Simulation summary

According to r2SCAN+SOC, a Mg dopant on an Al site (site 1 of 3) in GaAl5As4Sb2 (P2, No. 3) (site fraction 1/10) (remark: doubtful: it includes the strain energy of another functional's geometry) has a substitution energy of 0.52 eV.